{"formula": "interstitial H atom near the interface of a Si₃N₄ layer on Si(001)", "case": "7.2 Å into the Si from interface 1, bonded to 2 Si at charge +1, bonded to 1 Si at charge -1", "xc": "HSE06", "remark": "one site in one model", "M_tot (spin) for charge state -1 [Bohr magnetons]": 0.00, "H–Si bond length, the shortest bond of the H atom, in charge state -1 [Å]": 1.678, "IAO charge on the hydrogen atom (q = -1) [e]": -0.23}
{"formula": "gaseous PCl2(OEt)⁻", "case": "doublet, anion of: dichloro(ethoxy)phosphine", "xc": "ωB97X-D3(BJ)", "r(P-Cl) (center to ligand) [Å]": 2.398, "P–O distance [Å]": 1.624, "Cl-P-Cl bond angle [deg]": 157, "θ_min(Cl–P–O) [deg]": 91, "θ_max(Cl–P–O) [deg]": 92}
{"formula": "LaNiZn", "sg": "P-62m", "case": "r2SCAN structure", "xc": "HSE06 + Boltzmann transport with a constant mean free path", "remark": "not checked against measurements", "transverse Lorentz-force magnetoresistance Δρ/ρ (mean over three axes, B × MFP = 100 T nm) [%]": 3.1, "transverse Lorentz-force magnetoresistance Δρ/ρ (mean over three axes, B × MFP = 1000 T nm) [%]": 59, "orbital LMR at B × MFP = 100 T nm (mean of three axes) [%]": 1.6, "orbital LMR at B × MFP = 1000 T nm (mean of three axes) [%]": 26}
{"formula": "gas-phase reaction AlCl(OiPr)2 → Al(OiPr)2 + Cl", "xc": "ωB97M(2)//PBE0-D3(BJ)", "remark": "not checked against measurements", "DH_298 (bond dissociation enthalpy) [kJ mol⁻¹]": 495.7}
{"formula": "single Pt vacancy in a freestanding 1T-PtS₂ monolayer", "xc": "rev-vdW-DF2", "remark": "an unsure charge correction; such values missed their lab check", "double acceptor level (-1/-2) above Ev [eV]": 2.47, "double acceptor level (-1/-2) below Ec [eV]": -0.71, "(-1/-2) charge transition level relative to the vacuum level [eV]": -4.10}
{"formula": "transformation of H₂O₂ plus Ge(OH)₃(SGeH₃) into Ge(OH)₃(OOH) plus SH(GeH₃) under aqueous conditions", "case": "undissociated molecules at 1 mol/L in pure water, no explicit solvent", "xc": "ωB97M-V/C-PCM//B3LYP-D4", "remark": "checked against only a few measurements", "reaction Gibbs energy ΔrG at 25 °C [kJ mol⁻¹]": 18.7}
{"formula": "amorphous phase of InGaZnO₄ (3 K/ps quench)", "case": "O atom (bonded to 1 In and 2 Ga; 2.94 Å from the defect) at an O vacancy holding one H (charge +1; as H on metal; the missing O was bonded to 3 In; nearest metals In at 2.1 Å, In at 2.1 Å, In at 2.2 Å, Zn at 2.9 Å and Ga at 3.4 Å)", "xc": "LAK on r2SCAN geometries", "remark": "such values missed their lab check; a learned potential made the glass", "C_Q(¹⁷O) [MHz]": 5.66}
{"formula": "pre-reactive complex for gas-phase ligand exchange between SiH₂Cl₂ and AlI₃ to form SiHCl₂I and AlHI₂", "case": "singlet", "xc": "r2SCAN-D4//ωB97X-D3(BJ)", "remark": "not checked against measurements", "ΔH_298 with respect to the isolated reactants [kJ mol⁻¹]": -28.3}